With r²SCAN, we obtain for Cr2IrC (space group P63/mmc) a plasma frequency ω$_{p}$ of 3.71 eV, a Fermi velocity v$_{F}$ (rms) of 3.06 ×10⁵ m/s, an interconnect figure of merit ρλ of 12.1 ×10⁻¹⁶ Ω m², a plasma frequency along the direction where it is lowest of 2.59 eV, a maximum plasma energy ħω_p of 4.16 eV and a resistivity scaling figure of merit ρλ for the best axis of 10.2 ×10⁻¹⁶ Ω m².

Calculations on Pd$_{2}$Se (space group C2/c) with r²SCAN yield a plasma frequency ω$_{p}$ of 4.64 eV, a Fermi velocity v$_{F}$ (rms) of 5.01 ×10⁵ m/s, an interconnect figure of merit ρλ of 12.3 ×10⁻¹⁶ Ω m², a plasma frequency along the direction where it is lowest of 4.06 eV, a maximum plasma energy ħω_p of 5.22 eV and a resistivity scaling figure of merit ρλ for the best axis of 10.1 ×10⁻¹⁶ Ω m².

Calculations on Ni$_{3}$Rh$_{3}$Cu (space group P6$_{3}$/m) with r²SCAN yield a plasma frequency ω$_{p}$ of 3.97 eV, a Fermi velocity v$_{F}$ (rms) of 2.57 ×10⁵ m/s, an interconnect figure of merit ρλ of 11.9 ×10⁻¹⁶ Ω m², a plasma frequency along the direction where it is lowest of 3.69 eV, a maximum plasma energy ħω_p of 4.47 eV and a resistivity scaling figure of merit ρλ for the best axis of 8.14 ×10⁻¹⁶ Ω m².

With r²SCAN, we obtain for Rb$_{2}$PuO$_{5}$ (space group P4/mmm) a plasma frequency ω$_{p}$ of 1.06 eV, a Fermi velocity v$_{F}$ (rms) of 1.46 ×10⁵ m/s, an interconnect figure of merit ρλ of 67.2 ×10⁻¹⁶ Ω m², a plasma frequency along the direction where it is lowest of 0.53 eV, a maximum plasma energy ħω_p of 1.67 eV and a resistivity scaling figure of merit ρλ for the best axis of 28.7 ×10⁻¹⁶ Ω m².

Calculations on Ba$_{3}$Pd$_{2}$P$_{3}$ (space group Cmcm) with r2SCAN+rVV10 yield a plasma frequency ω$_{p}$ of 2.03 eV, a Fermi velocity v$_{F}$ (rms) of 3.94 ×10⁵ m/s, an interconnect figure of merit ρλ of 51.3 ×10⁻¹⁶ Ω m², a plasma frequency along the direction where it is lowest of 0.46 eV, a maximum plasma energy ħω_p of 3.02 eV and a resistivity scaling figure of merit ρλ for the best axis of 24.2 ×10⁻¹⁶ Ω m².

Calculations on TiNbRu2 (space group Fm-3m) with r²SCAN yield a plasma frequency ω$_{p}$ of 4.74 eV, a Fermi velocity v$_{F}$ (rms) of 3.83 ×10⁵ m/s and an interconnect figure of merit ρλ of 9.99 ×10⁻¹⁶ Ω m².

With r²SCAN, we obtain for MgHfTi (space group Cmcm) a plasma frequency ω$_{p}$ of 2.78 eV, a Fermi velocity v$_{F}$ (rms) of 3.05 ×10⁵ m/s, an interconnect figure of merit ρλ of 20.3 ×10⁻¹⁶ Ω m², a plasma frequency along the direction where it is lowest of 2.58 eV, a maximum plasma energy ħω_p of 3.15 eV and a resistivity scaling figure of merit ρλ for the best axis of 15.7 ×10⁻¹⁶ Ω m².

With r²SCAN, we obtain for La4RhZn3 (space group P4/mmm) a plasma frequency ω$_{p}$ of 3.52 eV, a Fermi velocity v$_{F}$ (rms) of 3.51 ×10⁵ m/s, an interconnect figure of merit ρλ of 15.2 ×10⁻¹⁶ Ω m², a plasma frequency along the direction where it is lowest of 2.86 eV, a maximum plasma energy ħω_p of 3.80 eV and a resistivity scaling figure of merit ρλ for the best axis of 13.1 ×10⁻¹⁶ Ω m².

Calculations on Y$_{4}$GeSiS$_{2}$ (space group I$\bar{4}$m2) with r²SCAN yield a plasma frequency ω$_{p}$ of 1.99 eV, a Fermi velocity v$_{F}$ (rms) of 5.01 ×10⁵ m/s, an interconnect figure of merit ρλ of 65.1 ×10⁻¹⁶ Ω m², a plasma frequency along the direction where it is lowest of 1.97 eV, a maximum plasma energy ħω_p of 2.03 eV and a resistivity scaling figure of merit ρλ for the best axis of 61.9 ×10⁻¹⁶ Ω m².

Calculations on Tb$_{2}$Mo$_{3}$Si$_{4}$ (space group P2$_{1}$/c) with r²SCAN yield a plasma frequency ω$_{p}$ of 1.55 eV, a Fermi velocity v$_{F}$ (rms) of 2.23 ×10⁵ m/s, an interconnect figure of merit ρλ of 50.7 ×10⁻¹⁶ Ω m², a plasma frequency along the direction where it is lowest of 1.44 eV, a maximum plasma energy ħω_p of 1.65 eV and a resistivity scaling figure of merit ρλ for the best axis of 45.8 ×10⁻¹⁶ Ω m².

Calculations on MgRuZn$_{4}$ (space group Immm) with r²SCAN yield a plasma frequency ω$_{p}$ of 4.23 eV, a Fermi velocity v$_{F}$ (rms) of 5.40 ×10⁵ m/s, an interconnect figure of merit ρλ of 15.5 ×10⁻¹⁶ Ω m², a plasma frequency along the direction where it is lowest of 3.02 eV, a maximum plasma energy ħω_p of 4.89 eV and a resistivity scaling figure of merit ρλ for the best axis of 11.9 ×10⁻¹⁶ Ω m².

With r²SCAN, we obtain for SrPd (space group Pnma) a plasma frequency ω$_{p}$ of 1.39 eV, a Fermi velocity v$_{F}$ (rms) of 3.64 ×10⁵ m/s, an interconnect figure of merit ρλ of 110 ×10⁻¹⁶ Ω m², a plasma frequency along the direction where it is lowest of 1.29 eV, a maximum plasma energy ħω_p of 1.51 eV and a resistivity scaling figure of merit ρλ for the best axis of 90.5 ×10⁻¹⁶ Ω m².

Calculations on TaV$_{5}$Mo$_{2}$ (space group I4/mmm) with r²SCAN yield a plasma frequency ω$_{p}$ of 6.76 eV, a Fermi velocity v$_{F}$ (rms) of 5.09 ×10⁵ m/s, an interconnect figure of merit ρλ of 6.03 ×10⁻¹⁶ Ω m², a plasma frequency along the direction where it is lowest of 6.74 eV, a maximum plasma energy ħω_p of 6.80 eV and a resistivity scaling figure of merit ρλ for the best axis of 5.88 ×10⁻¹⁶ Ω m².

With r²SCAN, we obtain for Ba$_{5}$Zn$_{5}$Ga$_{2}$ (space group C2/m) a plasma frequency ω$_{p}$ of 1.98 eV, a Fermi velocity v$_{F}$ (rms) of 2.81 ×10⁵ m/s, an interconnect figure of merit ρλ of 37.9 ×10⁻¹⁶ Ω m², a plasma frequency along the direction where it is lowest of 1.57 eV, a maximum plasma energy ħω_p of 2.29 eV and a resistivity scaling figure of merit ρλ for the best axis of 27.8 ×10⁻¹⁶ Ω m².

With r²SCAN, we obtain for Pd$_{3}$Zn$_{2}$In$_{2}$ (space group C2/m) a plasma frequency ω$_{p}$ of 6.56 eV, a Fermi velocity v$_{F}$ (rms) of 9.23 ×10⁵ m/s, an interconnect figure of merit ρλ of 11.0 ×10⁻¹⁶ Ω m², a plasma frequency along the direction where it is lowest of 5.60 eV, a maximum plasma energy ħω_p of 7.36 eV and a resistivity scaling figure of merit ρλ for the best axis of 9.16 ×10⁻¹⁶ Ω m².

Calculations on CaMg$_{5}$Ag$_{2}$ (space group Immm) with r²SCAN yield a plasma frequency ω$_{p}$ of 6.19 eV, a Fermi velocity v$_{F}$ (rms) of 8.93 ×10⁵ m/s, an interconnect figure of merit ρλ of 12.0 ×10⁻¹⁶ Ω m², a plasma frequency along the direction where it is lowest of 5.88 eV, a maximum plasma energy ħω_p of 6.45 eV and a resistivity scaling figure of merit ρλ for the best axis of 11.1 ×10⁻¹⁶ Ω m².

With r²SCAN, we obtain for Ca$_{3}$Rh$_{4}$Sb$_{4}$ (space group Immm) a plasma frequency ω$_{p}$ of 3.10 eV, a Fermi velocity v$_{F}$ (rms) of 3.38 ×10⁵ m/s, an interconnect figure of merit ρλ of 19.2 ×10⁻¹⁶ Ω m², a plasma frequency along the direction where it is lowest of 2.68 eV, a maximum plasma energy ħω_p of 3.75 eV and a resistivity scaling figure of merit ρλ for the best axis of 13.5 ×10⁻¹⁶ Ω m².

With r²SCAN, we obtain for Fe$_{4}$Co$_{5}$ (space group I4/mmm) a plasma frequency ω$_{p}$ of 6.50 eV, a Fermi velocity v$_{F}$ (rms) of 5.53 ×10⁵ m/s, an interconnect figure of merit ρλ of 9.02 ×10⁻¹⁶ Ω m², a plasma frequency along the direction where it is lowest of 6.37 eV, a maximum plasma energy ħω_p of 6.76 eV and a resistivity scaling figure of merit ρλ for the best axis of 7.35 ×10⁻¹⁶ Ω m².

With r²SCAN, we obtain for La$_{2}$Au$_{4}$SnBi (space group P$\bar{3}$m1) a plasma frequency ω$_{p}$ of 3.39 eV, a Fermi velocity v$_{F}$ (rms) of 5.34 ×10⁵ m/s, an interconnect figure of merit ρλ of 24.5 ×10⁻¹⁶ Ω m², a plasma frequency along the direction where it is lowest of 2.71 eV, a maximum plasma energy ħω_p of 3.69 eV and a resistivity scaling figure of merit ρλ for the best axis of 20.9 ×10⁻¹⁶ Ω m².

With r²SCAN, we obtain for Sc$_{5}$IrAl$_{4}$ (space group P4/mmm) a plasma frequency ω$_{p}$ of 3.43 eV, a Fermi velocity v$_{F}$ (rms) of 4.71 ×10⁵ m/s, an interconnect figure of merit ρλ of 20.8 ×10⁻¹⁶ Ω m², a plasma frequency along the direction where it is lowest of 2.48 eV, a maximum plasma energy ħω_p of 3.82 eV and a resistivity scaling figure of merit ρλ for the best axis of 17.3 ×10⁻¹⁶ Ω m².

With r²SCAN, we obtain for Pd$_{6}$Cu$_{2}$Zn (space group C2/m) a plasma frequency ω$_{p}$ of 4.08 eV, a Fermi velocity v$_{F}$ (rms) of 3.60 ×10⁵ m/s, an interconnect figure of merit ρλ of 13.3 ×10⁻¹⁶ Ω m², a plasma frequency along the direction where it is lowest of 3.64 eV, a maximum plasma energy ħω_p of 4.37 eV and a resistivity scaling figure of merit ρλ for the best axis of 11.0 ×10⁻¹⁶ Ω m².

With r²SCAN, we obtain for Li$_{2}$PdH$_{5}$ (space group Cmcm) a plasma frequency ω$_{p}$ of 4.13 eV, a Fermi velocity v$_{F}$ (rms) of 12.9 ×10⁵ m/s, an interconnect figure of merit ρλ of 37.6 ×10⁻¹⁶ Ω m², a plasma frequency along the direction where it is lowest of 0.40 eV, a maximum plasma energy ħω_p of 7.12 eV and a resistivity scaling figure of merit ρλ for the best axis of 12.7 ×10⁻¹⁶ Ω m².

With r²SCAN, we obtain for Sc$_{4}$Pd$_{2}$ZnIn (space group R$\bar{3}$m) a plasma frequency ω$_{p}$ of 4.71 eV, a Fermi velocity v$_{F}$ (rms) of 5.14 ×10⁵ m/s, an interconnect figure of merit ρλ of 11.7 ×10⁻¹⁶ Ω m², a plasma frequency along the direction where it is lowest of 4.70 eV, a maximum plasma energy ħω_p of 4.75 eV and a resistivity scaling figure of merit ρλ for the best axis of 11.4 ×10⁻¹⁶ Ω m².

With r²SCAN, we obtain for HfZr$_{2}$Al (space group P4/mmm) a plasma frequency ω$_{p}$ of 3.71 eV, a Fermi velocity v$_{F}$ (rms) of 3.90 ×10⁵ m/s, an interconnect figure of merit ρλ of 14.3 ×10⁻¹⁶ Ω m², a plasma frequency along the direction where it is lowest of 3.46 eV, a maximum plasma energy ħω_p of 3.83 eV and a resistivity scaling figure of merit ρλ for the best axis of 13.5 ×10⁻¹⁶ Ω m².